Simulation summary

- Bi₃Te₂Se₂ (C2/m), (001) surface, thickness t = 14.8 Å: hybrid DFT (HSE06) (remark: doubtful: it includes the strain energy of another functional's geometry) surface energy per unit area 0.13 J/m2
- Sn4PSe3 (I4/mmm), (100) surface, 14.5 Å film: PET-MAD-S 1.6 (machine-learned potential) surface energy per unit area 0.27 J/m2
- Ir₅Rh₄ (I4/mmm), (100) surface, thickness t = 12.1 Å: r2SCAN+SOC (remark: doubtful: it includes the strain energy of another functional's geometry) surface energy per unit area 2.79 J/m2
- La₈AgCu₂ (C2/m), (110) surface, thickness t = 14.8 Å: DFT (r2SCAN) surface energy per unit area 0.89 J/m2
- KTcO₃ (P2₁/m), (001) surface, thickness t = 13.0 Å: hybrid DFT (HSE06) (remark: doubtful: it includes the strain energy of another functional's geometry) surface energy per unit area 0.13 J/m2
- CrRu₃ (P6₃/mmc), (10-10) surface, thickness t = 11.5 Å: MACE-MPA-0 (machine-learned potential) surface energy per unit area 2.42 J/m2
- face-centered cubic Tm, (001) surface, thickness t = 7.5 Å: DFT (PBEsol) surface energy per unit area 0.74 J/m2
- ordered InP₀.₄As₀.₆ (I-4m2), (100) surface, thickness t = 6.4 Å: r2SCAN+D4 surface energy per unit area 0.76 J/m2